Relaxed structures from a DFT study of interstitial O near the interface of Al2O3 on Al0.25Ga0.75N(0001)

They can include metastable forms and reference structures, such as a clean host or a free molecule. Learned potentials proposed many of the starting structures, and made any amorphous part.

A periodic cell (Al142Ga112H8N150O159, charge +2, net moment 2 μB), relaxed in HSE06:
571
Lattice="11.037 11.47 0 -11.92 11.47 0 -0.3357 -0.4538 23.5157" pbc="T T T"
N -8.422 12.362 0.029
N 3.047 12.357 0.017
N -6.331 14.677 0.008
N 5.13 14.65 0.05
N 2.529 4.012 0.105
N -0.533 4.797 0.118
N -3.641 5.496 0.075
N 0.804 10.09 0.064
N -3.19 13.875 0.144
N 2.086 15.471 0.119
N -0.969 16.27 0.112
N -4.075 16.978 0.065
N 0.351 21.561 0.059
N 0.341 1.683 0.194
N 4.71 6.293 0.206
N -4.558 8.593 0.189
N 6.918 8.597 0.19
N -7.529 9.327 0.244
N -0.082 13.155 0.199
N 8.275 13.87 0.159
N 4.267 17.763 0.21
N 1.732 7.083 0.287
N -1.44 7.844 0.329
N 3.944 9.33 0.254
N -2.354 10.92 0.322
N 9.111 10.925 0.333
N -5.357 11.62 0.274
N 6.089 11.635 0.322
N 1.293 18.556 0.286
N -1.882 19.32 0.328
Al -6.687 12.942 0.628
Ga -1.017 3.014 0.746
Ga -8.92 10.6 0.711
Al 4.727 12.93 0.726
Ga -9.759 13.67 0.661
Ga 1.743 13.651 0.719
Ga -1.437 14.481 0.741
Ga -4.556 15.202 0.664
Ga 6.897 15.192 0.684
Ga -7.599 15.939 0.747
Ga 1.215 5.26 0.796
Ga -1.914 6.003 0.804
Ga -4.943 6.765 0.778
Al 3.485 7.578 0.843
Ga 0.352 8.357 0.849
Al -5.812 9.836 0.848
Ga 2.566 10.626 0.755
Ga -0.515 11.342 0.799
Ga 3.874 15.935 0.764
Ga 0.78 16.725 0.799
Ga -2.346 17.474 0.799
Ga -5.382 18.239 0.774
Al 3.045 19.044 0.847
Ga -0.091 19.819 0.848
Ga -0.972 22.808 0.803
Ga -2.812 9.096 0.892
Ga 8.661 9.095 0.896
Al 5.659 9.838 0.858
Al -3.619 12.191 0.861
Al 7.833 12.19 0.881
N -6.659 12.891 2.555
N -0.975 2.972 2.708
N 4.309 4.484 2.727
N -4.964 6.805 2.738
N 6.516 6.799 2.736
N 3.393 7.558 2.735
N -5.829 9.899 2.746
N 5.653 9.891 2.748
N -8.934 10.669 2.697
N 2.549 10.668 2.72
N -0.523 11.372 2.745
N -3.655 12.156 2.744
N 4.723 12.866 2.674
N -9.78 13.647 2.671
N 1.711 13.642 2.699
N -1.398 14.445 2.7
N -4.503 15.21 2.672
N 6.944 15.201 2.689
N 3.865 15.966 2.728
N 2.952 19.043 2.742
N 1.235 5.298 2.764
N -1.875 6.015 2.766
N 0.387 8.307 2.794
N -2.76 9.092 2.814
N 8.717 9.092 2.817
N 10.943 11.372 2.76
N 7.791 12.154 2.763
N 0.796 16.777 2.757
N -2.305 17.489 2.758
N -0.052 19.783 2.795
Al -8.404 12.426 2.981
Ga 0.344 1.698 3.326
Ga 2.544 3.976 3.322
Ga 4.748 6.287 3.343
Ga -7.618 9.374 3.343
Ga 3.862 9.368 3.342
Al -5.384 11.655 3.296
Al 6.048 11.654 3.334
Al 2.996 12.401 3.332
Ga -0.073 13.169 3.347
Ga 8.271 13.949 3.346
Ga -3.172 13.951 3.334
Ga -6.255 14.681 3.273
Ga 5.184 14.665 3.314
Ga 2.102 15.446 3.339
Ga -4.083 16.985 3.342
Ga 4.306 17.754 3.345
Ga -0.543 4.751 3.373
Ga -3.658 5.505 3.352
Al 1.676 7.049 3.365
Ga -1.416 7.808 3.375
Ga -4.53 8.581 3.398
Ga 6.943 8.581 3.4
Ga 0.81 10.117 3.391
Ga -2.3 10.887 3.378
Ga 9.146 10.889 3.39
Ga -0.97 16.22 3.373
Al 1.234 18.515 3.371
Ga -1.86 19.278 3.372
Ga 0.359 21.585 3.39
N -8.076 12.533 4.875
N -5.324 11.63 5.217
N 6.065 11.646 5.239
N 0.205 1.727 5.32
N -2.746 2.48 5.311
N 2.525 3.976 5.318
N -0.567 4.707 5.345
N -3.681 5.548 5.312
N -6.69 6.313 5.308
N 4.782 6.304 5.31
N 1.657 7.043 5.27
N -1.451 7.837 5.331
N -7.667 9.4 5.315
N 3.834 9.382 5.297
N 0.829 10.124 5.339
N -2.279 10.827 5.336
N 2.957 12.364 5.253
N -0.128 13.19 5.309
N -3.126 13.949 5.305
N -6.222 14.741 5.254
N 5.183 14.684 5.277
N 2.094 15.444 5.296
N -0.996 16.178 5.338
N -4.103 17.034 5.302
N 1.214 18.501 5.278
N -1.913 19.298 5.329
N -4.504 8.569 5.356
N 6.973 8.56 5.355
N 9.148 10.836 5.35
N 0.315 21.547 5.351
N -8.985 12.275 5.713
Al -1.065 2.982 5.947
Ga 4.328 4.508 5.89
Ga 1.189 5.301 5.947
Ga -1.895 6.036 5.92
Al -4.958 6.809 5.908
Al 6.523 6.807 5.904
Ga 3.424 7.586 5.911
Ga 0.336 8.338 5.932
Al -2.747 9.085 5.926
Al 8.713 9.078 5.929
Ga -5.851 9.868 5.917
Ga 5.621 9.868 5.911
Al 2.55 10.63 5.921
Ga -3.562 12.141 5.917
Ga 7.816 12.149 5.924
Ga 4.722 12.898 5.898
Ga -6.437 12.987 5.923
Ga 1.654 13.659 5.943
Al -1.404 14.428 5.942
Ga -4.451 15.244 5.911
Ga 6.937 15.213 5.916
Ga 3.865 15.971 5.888
Ga 0.777 16.712 5.95
Ga -2.318 17.492 5.92
Ga 2.985 19.02 5.916
Ga -0.144 19.742 5.941
Ga 1.821 2.376 6.003
Ga -0.513 11.388 5.959
Ga 10.903 11.366 5.973
Al -9.055 10.386 6.068
N 4.249 4.471 7.83
N -4.955 6.81 7.798
N 6.524 6.798 7.794
N -2.733 9.101 7.824
N 8.748 9.096 7.828
N 2.562 10.604 7.823
N -6.773 12.918 7.82
N 3.82 15.963 7.831
N -0.049 -0.04 7.933
N -0.99 2.909 7.863
N -4.053 3.705 7.87
N 1.236 5.219 7.924
N -1.872 6.014 7.863
N -8.055 7.61 7.87
N 3.425 7.615 7.866
N 0.34 8.314 7.882
N -5.909 9.878 7.865
N 5.579 9.873 7.859
N -8.944 10.545 7.915
N -0.501 11.418 7.918
N -3.639 12.175 7.878
N 7.836 12.176 7.885
N 4.712 12.913 7.85
N 1.612 13.695 7.922
N -1.426 14.372 7.856
N -4.49 15.165 7.865
N 0.802 16.692 7.927
N -2.311 17.474 7.863
N -0.11 19.773 7.894
O 1.967 2.293 7.996
Ga -6.724 6.284 8.421
Ga 4.753 6.304 8.417
Ga -4.517 8.613 8.443
Ga 6.95 8.616 8.44
Ga 5.173 14.701 8.442
Al -2.759 2.451 8.467
Al 2.567 4.04 8.525
Ga -0.596 4.731 8.521
Ga -3.65 5.525 8.472
Ga 1.671 7.067 8.513
Ga -1.428 7.797 8.508
Al -7.607 9.329 8.515
Al 3.851 9.378 8.468
Ga 0.807 10.095 8.538
Ga -2.278 10.881 8.505
Ga 9.17 10.88 8.509
Ga -5.399 11.642 8.517
Ga 6.046 11.66 8.504
Ga -8.45 12.291 8.535
Ga 2.948 12.389 8.511
Al -0.112 13.157 8.545
Al -3.169 13.918 8.463
Ga -6.29 14.72 8.457
Al 2.124 15.434 8.483
Ga -1.018 16.183 8.51
Ga -4.084 16.993 8.475
Ga 1.228 18.509 8.519
Ga -1.881 19.249 8.517
Al 0.232 1.679 8.613
Ga -10.725 10.06 8.601
N -2.707 2.471 10.345
N -6.715 6.275 10.339
N 4.762 6.27 10.332
N -3.15 13.935 10.344
N 2.641 3.974 10.397
N -3.674 5.538 10.418
N -4.545 8.701 10.374
N 6.931 8.695 10.371
N -7.625 9.404 10.391
N 3.849 9.41 10.363
N -2.269 10.882 10.448
N -6.324 14.736 10.377
N 5.156 14.738 10.375
N 2.206 15.447 10.392
N -4.118 17.002 10.42
N 0.293 1.685 10.514
N -0.611 4.7 10.483
N 1.689 7.027 10.478
N -1.421 7.759 10.452
N -10.647 10.034 10.537
N 0.846 10.04 10.5
N 9.209 10.881 10.451
N -5.473 11.676 10.463
N 6.014 11.675 10.463
N -8.568 12.367 10.457
N 2.921 12.359 10.478
N -0.142 13.149 10.495
N -1.051 16.165 10.478
N 1.246 18.495 10.488
N -1.868 19.223 10.459
Ga -4.085 3.718 10.922
Ga 1.218 5.211 10.908
Ga -4.515 15.183 10.927
Ga 0.788 16.661 10.899
Al 4.383 4.562 11.002
Ga -4.981 6.866 10.968
Ga 6.498 6.865 10.966
Ga -7.99 7.581 10.993
Ga 3.492 7.599 10.975
Ga -2.734 9.107 11.009
Ga 8.737 9.101 11.011
Al -5.884 9.902 11.008
Al 5.586 9.907 10.991
Ga -6.796 12.986 11.046
Ga 4.674 12.982 11.031
Al -1.465 14.398 11.048
Al 3.936 16.026 10.994
Ga 2.071 2.234 11.098
Al -1.041 2.943 11.068
Al -8.935 10.585 11.125
Al 2.549 10.599 11.112
Ga -3.638 12.155 11.064
Ga 7.827 12.158 11.064
Ga 1.639 13.696 11.072
Ga -1.953 6.018 11.183
Ga 0.334 8.258 11.152
Ga -12.002 11.272 11.223
Ga -0.502 11.285 11.188
Ga -2.388 17.473 11.183
Ga -0.115 19.704 11.171
H -3.632 12.164 12.602
H 7.883 12.179 12.601
O 1.165 4.992 12.726
O -4.873 7.357 12.726
O 6.604 7.353 12.724
O -6.146 9.916 12.742
O 5.326 9.911 12.729
O -4.595 14.822 12.75
O 6.889 14.832 12.748
O 0.714 16.458 12.724
O -7.596 7.479 12.785
O 3.884 7.478 12.77
O -2.403 8.954 12.825
O -7.201 13.492 12.841
O 4.291 13.491 12.845
O -7.184 16.227 12.758
O 4.297 16.23 12.755
O -2.845 20.426 12.827
O -1.083 2.981 12.88
O -8.887 10.799 12.904
O 2.587 10.781 12.904
O -1.522 14.444 12.87
O 1.868 2.43 12.995
O -2.477 6.108 13.011
O 0.238 7.867 13.046
O -0.242 10.722 12.989
O 1.432 13.896 12.99
O -2.919 17.579 13.01
O -0.689 22.198 13.011
O -0.204 19.335 13.06
Al -3.315 7.646 13.568
Al -6.234 14.845 13.64
Al 5.247 14.847 13.632
Al -3.759 19.115 13.566
Al 0.49 3.586 13.689
Al -6.15 8.296 13.708
Al 5.328 8.301 13.7
Al 0.064 15.031 13.673
Al -2.74 2.847 13.767
Al 4 6.045 13.801
Al 0.842 6.374 13.798
Al -7.318 10.74 13.848
Al 4.158 10.74 13.84
Al -3.169 14.317 13.758
Al 3.561 17.506 13.808
Al 0.4 17.833 13.799
Al -0.898 9.189 13.956
Al -8.606 13.627 14
Al 2.88 13.628 13.987
Al -1.346 20.649 13.972
Al -10.342 11.148 14.21
Al 1.14 11.146 14.19
O -0.361 5.33 14.586
O 2.419 6.168 14.649
O -3.224 12.743 14.619
O 8.256 12.74 14.624
O -0.807 16.813 14.596
O 1.977 17.633 14.653
Al -2.143 5.701 14.804
O -4.504 8.562 14.758
O 6.974 8.564 14.755
O -6.372 11.88 14.818
O 5.111 11.871 14.817
O -7.764 14.986 14.85
O 3.718 14.991 14.848
Al -2.585 17.173 14.802
O -6.365 6.782 14.919
O 5.113 6.782 14.913
O -7.232 9.309 14.873
O 4.248 9.308 14.867
O -1.872 7.595 14.988
O -8.813 12.142 14.994
O 2.67 12.143 14.985
O -2.313 19.072 14.987
O 0.448 0.794 15.085
O -2.449 3.952 15.059
O 0.745 9.637 15.119
O -1.996 10.192 15.118
O 9.482 10.192 15.127
O 0.007 12.263 15.07
O -5.218 14.378 15.085
O 6.269 14.377 15.077
O -2.895 15.424 15.053
O 0.308 21.107 15.128
Al -1.745 11.914 15.263
Al 9.731 11.914 15.273
O 0.854 3.347 15.41
Al 6.612 12.548 15.439
Al -4.865 12.55 15.44
O 0.407 14.818 15.403
O -3.95 5.851 15.534
O -4.392 17.324 15.529
Al -3.463 9.542 15.846
Al 8.01 9.543 15.848
Al -4.958 7.238 16.015
Al 6.518 7.24 16.01
Al -3.974 4.137 16.187
Al -4.414 15.61 16.185
Al -0.114 4.741 16.336
Al -0.554 16.21 16.331
Al 2.365 6.35 16.421
O -4.201 11.01 16.408
O 7.277 11.011 16.414
Al -7.393 12.221 16.363
Al 4.083 12.221 16.356
Al 1.922 17.816 16.424
Al 0.552 1.932 16.57
Al -7.443 9.026 16.563
Al 4.035 9.032 16.558
Al 0.113 13.399 16.561
Al -7.564 15.325 16.594
Al 3.912 15.324 16.592
O -8.956 8.097 16.737
O 2.522 8.1 16.73
O -1.166 1.291 16.788
O -1.723 5.686 16.814
O 0.742 6.155 16.843
Al 0.991 9.102 16.771
O -1.606 12.76 16.779
O -2.169 17.161 16.817
Al 0.552 20.569 16.778
Al -1.826 7.467 16.913
O 0.301 17.619 16.857
Al -2.269 18.941 16.913
O -3.484 8.169 16.98
O -5.76 12.803 17.039
O 5.717 12.808 17.034
O -3.927 19.639 16.979
O -8.1 13.729 17.137
O 3.377 13.729 17.134
O -6.162 7.946 17.227
O 5.316 7.949 17.222
O -5.987 15.888 17.229
O 5.492 15.882 17.229
O 3.265 5.105 17.291
O -0.671 8.775 17.302
O -7.52 10.658 17.303
O 3.958 10.661 17.3
O 2.829 16.578 17.292
O -1.111 20.247 17.305
O -0.197 3.417 17.562
O -0.643 14.885 17.556
O -2.985 3.707 17.673
O -3.426 15.176 17.669
Al -4.749 11.754 17.934
Al 6.723 11.759 17.935
Al -1.869 2.387 17.962
O -10.404 12.803 18.013
O 1.071 12.802 18.004
Al -2.306 13.858 17.953
O -9.911 9.803 18.364
O 1.563 9.803 18.359
Al -2.398 5.246 18.564
O -3.427 12.575 18.648
Al -2.836 16.716 18.558
O 8.046 12.576 18.656
Al -8.664 13.702 18.812
Al 2.817 13.702 18.81
O -1.752 7.1 18.859
Al -6.411 7.581 18.949
Al 5.066 7.591 18.943
O -2.19 18.584 18.862
Al -1.191 9.22 18.973
Al -6.031 16.026 19.049
Al 5.446 16.013 19.05
Al -1.643 20.681 18.976
O -5.572 10.703 19.09
O 5.9 10.71 19.092
Al -10.401 11.382 19.103
Al 1.084 11.384 19.101
O 2.106 3.592 19.236
Al 2.927 5.224 19.241
O -2.79 10.017 19.22
O 8.682 10.02 19.225
Al -7.389 10.567 19.213
Al 4.082 10.571 19.215
O -0.63 10.93 19.183
O 1.664 15.062 19.223
Al 2.484 16.69 19.247
O -1.076 22.394 19.187
Al 0.274 3.361 19.344
O 4.647 5.927 19.296
O 1.679 6.561 19.349
O -7.736 8.73 19.274
O 3.739 8.734 19.264
Al -0.164 14.833 19.339
O 4.206 17.388 19.304
O 1.24 18.034 19.356
O -0.925 2.062 19.486
O -0.84 4.838 19.513
Al 1.941 8.366 19.522
O -8.52 11.993 19.478
O 2.953 11.994 19.473
O -1.368 13.537 19.484
O -7.138 14.673 19.527
O 4.341 14.664 19.53
O -1.277 16.314 19.505
Al 1.502 19.836 19.526
O -3.955 5.117 19.579
Al -2.072 11.865 19.565
Al 9.402 11.862 19.569
O -4.391 16.598 19.57
Al -0.187 6.574 19.696
Al -4.366 9.6 19.725
Al 7.104 9.611 19.731
Al -0.626 18.045 19.696
O -4.986 8.012 19.813
O 6.487 8.022 19.814
O 0.115 8.427 19.953
O -0.326 19.902 19.96
O -10.338 11.123 21.022
O 1.141 11.119 21.02
O 0.538 3.523 21.226
O 3.044 5.049 21.172
O -7.495 10.529 21.194
O 3.978 10.529 21.192
O -5.209 13.477 21.216
O 6.262 13.468 21.231
O 0.1 14.996 21.221
O 2.597 16.511 21.177
O -9.436 8.588 21.347
O 2.043 8.58 21.344
O -2.634 11.996 21.289
O 8.844 12 21.298
O -8.517 13.672 21.43
O 2.96 13.671 21.431
Al -6.694 14.34 21.396
Al 4.774 14.324 21.412
O 5.343 16.145 21.43
O -6.128 16.162 21.412
O -2.554 3.764 21.484
Al -3.898 5.041 21.512
O -0.665 6.288 21.462
O -4.243 9.669 21.497
O 7.226 9.679 21.503
Al -8.736 11.845 21.522
Al 2.737 11.844 21.546
O -2.993 15.243 21.474
Al -4.332 16.524 21.502
O -1.11 17.762 21.46
O -3.464 6.837 21.611
O -6.657 7.552 21.601
O 4.818 7.561 21.604
O -1.455 9.191 21.626
Al 0.474 9.514 21.626
O -3.908 18.319 21.606
O -1.904 20.67 21.628
Al 0.022 20.984 21.616
Al 2.238 3.563 21.725
Al -0.896 4.466 21.704
Al 1.794 15.024 21.746
Al -1.333 15.938 21.703
Al 4.467 5.819 21.849
Al -4.855 7.986 21.753
Al 6.617 7.996 21.755
Al -3.59 13.512 21.759
Al 7.878 13.507 21.773
Al -7.808 8.914 21.887
Al 3.663 8.922 21.899
Al 4.021 17.278 21.854
Al -1.855 7.457 22.016
Al -2.729 10.39 22.016
Al 8.739 10.396 22.025
Al -2.299 18.932 22.014
H -0.026 1.201 22.69
H -0.422 12.679 22.695
H 1.365 6.654 22.783
H -5.629 11.1 22.769
H 5.781 11.162 22.814
H 0.93 18.126 22.782
